Computed values

formula, case, theory, remark, result
a-SiO2 (1.4 free OH nm⁻²), "etch step (*O)SiF3 + HF(g) + NH3(g) → *OH + NH3(g) + SiF4(g) (HF breaking the last Si-O back bond, with NH3 as the proton's relay; once the site has reacted with 2 HF), reaction site: Si, initial bonds to F: 1.56, 1.57 and 1.58 Å, to O: 1.59 Å, bond broken: 1.59 Å, cell area: 1.45 nm²", HSE06-D3(BJ)//r2SCAN+rVV10, "r2SCAN+rVV10 missed its lab check on barriers; a barrierless path may exist; a higher saddle may lie on the way; one patch of a glass that a learned potential made; one site of one small amorphous model; the saddle covers only a later part of the step; the surface is metastable, as it has a lower form", "E_act (measured from the beginning of the reaction pathway) 0.47 eV; TS energy relative to isolated reactants -1.01 eV; overall energy barrier (largest increase from any state to a subsequent one, including desorption) 1.59 eV"
H-terminated Si(110) (one H per surface Si atom), "etch step (*Si)(*SiH)2Si• + CH3Cl(g) → (*Si)(*SiH)2SiCl + CH3(g) (the dangling bond taking Cl from CH3Cl), lateral cell size: 1.25 nm²", HSE06-D3(BJ)//r2SCAN+rVV10 with a ωB97M-V cluster correction, r2SCAN+rVV10 missed its lab check on barriers; semilocal DFT tends to lower or remove radicals' barriers, "reaction barrier measured from the adsorbed initial state 0.56 eV; TS energy relative to isolated reactants 0.34 eV; reverse barrier from the adsorbed products 1.00 eV; overall energy barrier (largest increase from any state to a subsequent one, including desorption) 0.56 eV"
dimerized Ge(100)-(2×1) with one terminal Ge-F bond per dimer atom, "etch step (*Ge)GeF3 + HF(g) → *GeH + GeF4(g) (HF breaking the last Ge-Ge back bond; once the site has reacted with 2 F2), lateral cell size: 1.28 nm²", HSE06-D3(BJ)//r2SCAN+rVV10 with a ωB97M-V cluster correction, r2SCAN+rVV10 missed its lab check on barriers; other bonds change too, reaction barrier measured from the adsorbed initial state 2.23 eV; TS energy relative to isolated reactants 1.67 eV
clean monoclinic HfO2(-111) surface, "ligand transfer O* + SOF2 → O-SOF* + F*, which hands F to a top Hf atom (originally bonded to 6 O), in-plane supercell area: 1.31 nm2", r2SCAN+rVV10, not checked against measurements, "reaction barrier with respect to the adsorbed reactant 0.02 eV; transition state energy with respect to the separated reactants -1.12 eV; transition-state energy relative to the final state, E_TS − E_FS 1.61 eV; max_(i<j) (E_j − E_i) along the reaction path 0.02 eV"
Si0.5Ge0.5(100)-(2×1) slab with every dimer atom bonded to a single H, "etch step H(g) → H (on its neighbour Si), with the surface's Ge-Si parted (the first reaction of H• near the Ge-Si back bond of (*Si)2GeH2; once the site has reacted with 1 H2), near the site: one Si atom starts bonded to Si at 2.36, Ge at 2.38, Ge at 2.39, Ge at 2.40 Å, 1.22 nm² cell", r2SCAN+rVV10, this method missed its lab check on barriers; another bond may react more easily; no saddle was found; one random arrangement of the alloy; semilocal DFT tends to lower or remove radicals' barriers, ΔE‡ relative to the initial state 0.00 eV
bare GaAs(110), "etch step NF3(g) → F (on 1 Ga) + NF2 (on 1 As) (NF3 breaking its N-F bond), 1.35 nm² cell", r2SCAN+rVV10, not checked against measurements, "reaction barrier measured from the adsorbed initial state 0.12 eV; TS energy relative to isolated reactants -0.12 eV; back-reaction barrier 1.99 eV; effective activation energy E_a,eff (greatest rise from any state to any later state) 0.12 eV"
bare MgO(100), "reaction WF6 → WF5* + F* (dissociative adsorption), 1.41 nm² cell", ωB97M-V//r2SCAN+rVV10, r2SCAN+rVV10 missed its lab check on barriers, "activation energy with respect to the adsorbed reactant 1.32 eV; E_TS relative to separated reactants -0.88 eV; reverse barrier height E_b,rev 2.37 eV"
β-Si3N4(0001) with 6.0 NH2 and 6.0 NH per nm², "reaction N-H* + Fe(iPr-amd)2 → N-Fe(iPr-amd)* + HiPr-amd (first ligand exchange; iPr-amd = N,N'-diisopropylacetamidinato), 1.50 nm² cell", HSE06-D3(BJ)//r2SCAN+rVV10, r2SCAN+rVV10 missed its lab check on barriers, activation energy with respect to the adsorbed reactant 0.55 eV; E_TS relative to separated reactants -0.47 eV; reverse reaction barrier measured from an intermediate 0.19 eV; overall energy barrier including desorption (largest rise from any state to a later one) 1.19 eV
otherwise H-covered 3C-SiC(001)-2×1, "reaction SiH3CH3(g) → SiH2CH3* + H* (dissociative adsorption) at the two atoms of one dimer (bare Si and bare Si), 1.52 nm² simulation cell", r2SCAN+rVV10, this method missed its lab check on barriers, "activation energy with respect to the adsorbed reactant 0.19 eV; E_TS relative to separated reactants -0.51 eV; reverse barrier height E_b,rev 2.62 eV"
otherwise clean InP(110) surface, "reaction AsH2C(CH3)3(g) + Cl* → AsHC(CH3)3* + HCl(g) (exchange with a surface group; the molecule's H atom bonds to the surface group's Cl atom, and the rest of the molecule stays on the surface) at a surface In atom, co-adsorbed H on an adjacent P, slab supercell with 1.47 nm² surface area per side", RPBE//r2SCAN+rVV10, not checked against measurements; no saddle was found, activation energy with respect to the adsorbed reactant 1.19 eV
amorphous Al3O3N network, "reaction Al-O + NH3 → Al-NH2 + H-O of one molecule with one Al-O bond, at the bond with the lowest-energy activated complex found", rev-vdW-DF2 on r2SCAN+rVV10 geometries, "barely checked against measurements; a learned potential made the glass; probably about 0.2 eV too low, to judge by coupled cluster on molecules; the search is unsure in glasses with a metal; the attacked bond doesn't fully break; a higher saddle may lie on the way; includes the molecule's move from another atom, where it may react more easily", E_a (from the molecule's lowest state next to the bond) 0.63 eV
fluorinated (110)-oriented rutile SnO2 with a surface fluorine concentration of 9.3 atoms nm⁻², "ligand transfer F* + Sn(acac)2 → acac* + SnF(acac), which hands acac to a top Sn atom (originally bonded to 5 O and 1 F), in-plane supercell area: 1.29 nm2", rev-vdW-DF2//r2SCAN+rVV10, r2SCAN+rVV10 missed its lab check on barriers; a higher saddle may lie on the way; a lower path may exist; a structure isn't fully relaxed; crowded by its periodic images; its electronic state is in doubt; sensitive to the slab's thickness; the saddle may be that of another motion, reaction barrier with respect to the adsorbed reactant 3.56 eV; transition state energy with respect to the separated reactants -0.43 eV; reverse barrier from the adsorbed products 0.53 eV
hydroxylated h-La2O3(0001) with 10.0 OH/nm², "reaction O-Ti(NMe2)3* + H2O → O-Ti(NMe2)2(OH)* + HNMe2 (co-reactant's ligand exchange; following O-H* + Ti(NMe2)4 → O-Ti(NMe2)3* + HNMe2; the grafted Ti is bonded to one O and one OH of the surface), 1.20 nm² simulation cell", HSE06-D3(BJ)//r2SCAN+rVV10, r2SCAN+rVV10 missed its lab check on barriers; the barrier may be largely the molecule's release from another site, "activation energy with respect to the adsorbed reactant 0.15 eV; E_TS relative to separated reactants -0.48 eV; E_a,rev (largest minimum-to-saddle rise) 0.15 eV; overall energy barrier including desorption (largest rise from any state to a later one) 0.20 eV"
amorphous ZnSnO3 network, "reaction Sn-O + NH3 → Sn-NH2 + H-O of one molecule with one Sn-O bond, attack at Sn in 6-fold O coordination, breaking a typical 2.06 Å bond to O, which has 2 Zn and 2 Sn nearest neighbors and bond angles of 91°, 98° and 104° with that bond", r2SCAN on r2SCAN+rVV10 geometries, "barely checked against measurements; a learned potential made the glass; other bonds change too; probably about 0.2 eV too low, to judge by coupled cluster on molecules; the search is unsure in glasses with a metal; includes the molecule's move from another atom, where it may react more easily; the attacked bond doesn't fully break", E_a (from the molecule's lowest state next to the bond) 0.73 eV
hydroxylated bixbyite In2O3(111) with 3.4 bridging OH/nm², "reaction O-SnBr3* + H2O → O-SnBr2(OH)* + HBr (co-reactant's ligand exchange; following O-H* + SnBr4 → O-SnBr3* + HBr; the grafted Sn is bonded to one O and one OH of the surface), 1.78 nm² simulation cell", ωB97M-V//r2SCAN+rVV10, r2SCAN+rVV10 missed its lab check on barriers; a higher saddle may lie on the way; a lower path may exist; the barrier may be largely the molecule's release from another site, activation energy with respect to the adsorbed reactant 1.50 eV; E_TS relative to separated reactants 0.44 eV; reverse barrier from the adsorbed products 0.02 eV; overall energy barrier including desorption (largest rise from any state to a later one) 1.77 eV
(100)-oriented HfF4 surface, "ligand transfer F* + Sn(CH3)4 → CH3* + SnF(CH3)3, which hands CH3 to a top Hf atom (originally bonded to 6 F), in-plane supercell area: 1.52 nm2", r2SCAN+rVV10, this method missed its lab check on barriers, reaction barrier with respect to the adsorbed reactant 0.52 eV; transition state energy with respect to the separated reactants -0.04 eV; reverse barrier from the adsorbed products 0.62 eV